DFT results

| Compound | Symmetry | Functional | Proportion of κL due to wave-like phonon tunnelling at 300 K (Boltzmann equation, r2SCAN) [%] | Orientation-averaged phonon thermal conductivity at 300 K from r²SCAN Boltzmann transport calculations [W m⁻¹ K⁻¹] | Maximum-to-minimum directional phonon thermal conductivity ratio at 300 K from the r²SCAN functional | r2SCAN phonon thermal conductivity κph in the direction of poorest heat conduction at 300 K [W m⁻¹ K⁻¹] | Mean fractional phonon linewidth ⟨Γ/ω⟩ at T = 300 K from r²SCAN [%] |
|---|---|---|---|---|---|---|---|
| Na2SrP4O12 | P4/nbm | Boltzmann equation in r2SCAN | 19 | 2.06 | 1.1 | 1.99 | 3.5 |